Calculated properties

HSE06 on r2SCAN+rVV10 geometries run on anatase TiO2:W,N (1 W replacing Ti, 2 N replacing O, 16-formula-unit cell), most favorable arrangement found, no external stress (remark: the same calculation in r2SCAN+rVV10 missed its lab check; these methods wrongly put other TiO2 phases below rutile) finished: relative energy (rutile = 0) = -93.1 meV per formula unit
DFT (LDA) run on anatase TiO2:Lu,F (1 Lu replacing Ti, 1 F replacing O, 16-formula-unit cell), most favorable arrangement found, no external stress (remark: the same calculation in r2SCAN+rVV10 missed its lab check; the rutile cell can't hold a distortion that may lower it; these methods wrongly put other TiO2 phases below rutile) finished: relative energy (rutile = 0) = -26.2 meV per formula unit
DFT (LDA) run on (Dy, F)-codoped TiO2 in the α-PbO2 structure (1 Dy_Ti + 1 F_O in 16 f.u.), most favorable arrangement found, no external stress (remark: the same calculation in r2SCAN+rVV10 missed its lab check; the rutile cell can't hold a distortion that may lower it; these methods wrongly put other TiO2 phases below rutile; the α-PbO2-type cell's phonons weren't tested) finished: relative energy (rutile = 0) = -46.4 meV per formula unit
DFT (LDA) run on anatase polymorph of TiO2 with 1 Gd and 1 Ta incorporated substitutionally at Ti sites for every 16 formula units, most favorable arrangement found, no external stress (remark: the same calculation in r2SCAN+rVV10 missed its lab check; the rutile cell can't hold a distortion that may lower it; these methods wrongly put other TiO2 phases below rutile) finished: relative energy (rutile = 0) = -19.6 meV per formula unit